Calculations on the point defect V<sub>S</sub> in Ba<sub>3</sub>Sb<sub>2</sub>S<sub>7</sub> [C2/c] (8f (0.05, 0.25, 0.18), growth conditions giving the lowest defect formation energy) with r2SCAN+rVV10 with HSE06 band edges (remark: further charges may be stable) yield a defect formation energy at mid-gap of 0.00 eV. Calculations on the point defect H<sub>i</sub> in MgZnSe<sub>2</sub> [Pmc2<sub>1</sub>] (Δμ at the growth limit of lowest defect ΔH<sub>f</sub>) with r2SCAN+rVV10 with HSE06 band edges yield a defect formation energy at mid-gap of 1.95 eV. With r2SCAN with HSE06 band edges, we obtain for the point defect O<sub>i</sub> in RbZn(HSeO<sub>3</sub>)<sub>2</sub>Cl [P2/c] (Δμ at the growth limit of lowest defect ΔH<sub>f</sub>) a defect formation energy at mid-gap of 1.41 eV. With r2SCAN+rVV10 with HSE06 band edges, we obtain for the point defect Ho<sub>Hg</sub> in MgHgCd<sub>2</sub>Se<sub>4</sub> [I-42m] (Δμ at the growth limit of lowest defect ΔH<sub>f</sub>) a defect formation energy at mid-gap of 0.71 eV.